Computed values

We ran MACE-MPA-0 (machine-learned potential) on orthorhombic Ba4Co (Fdd2) and found that its wavenumber of the lowest-lying optical phonon at the Brillouin zone centre (negative if imaginary) is 29.37 cm^-1.

When monoclinic CuIr2Zr2 (C2/c) is calculated with PET-OMat-S (machine-learned potential), the wavenumber of the lowest-lying optical phonon at the Brillouin zone centre (negative if imaginary) is 45.63 cm^-1.

We ran PBEsol on orthorhombic ordered ZrGa0.75Al0.25 (Pmm2) and found that its wavenumber of the lowest-lying optical phonon at the Brillouin zone centre (negative if imaginary) is 63.11 cm^-1.

When trigonal GaIn5P6 (P3m1) is calculated with GFN1-xTB (tight binding), the wavenumber of the lowest-lying optical phonon at the Brillouin zone centre (negative if imaginary) is 31.07 cm^-1.

When tetragonal AgAlCd2Se4 (I-42m) is calculated with PBEsol, the wavenumber of the lowest-lying optical phonon at the Brillouin zone centre (negative if imaginary) is 33.16 cm^-1.

When tetragonal Br2HK (I4/mcm) is calculated with optB88-vdW, the wavenumber of the lowest-lying optical phonon at the Brillouin zone centre (negative if imaginary) is 30.91 cm^-1.

We ran MACE-MPA-0 (machine-learned potential) on trigonal CuIn2Pd2 (P-3m1) and found that its wavenumber of the lowest-lying optical phonon at the Brillouin zone centre (negative if imaginary) is 74.63 cm^-1.

When trigonal ordered Hg0.5Zn0.5Se0.5Te0.5 (P3m1) is calculated with Stillinger-Weber (force field), the wavenumber of the lowest-lying optical phonon at the Brillouin zone centre (negative if imaginary) is 33.61 cm^-1.